Computed values

compound & symmetry & theory & formation energy per atom [eV atom⁻¹] \\
\hline
K2VAsO5 & #6 & DFT (r2SCAN) & -2.13 \\